Formula	System	Method	Remark	Adsorption energy (negative if bound) [eV]
CO on clean Si(100)-p(2×2) with buckled dimers	coverage 0.85 per nm², intact	CCSD(T)-corrected RPA+rSE//r2SCAN+rVV10	this method missed its lab check	-0.66
acetylacetone (enol) adsorbed on hydroxylated anatase TiO2(001), with 4.7 terminal OH per nm²	coverage 0.78 per nm², intact	RPA+rSE@PBEsol//r2SCAN+rVV10	not checked against measurements; the real surface's reconstruction is left out	-1.12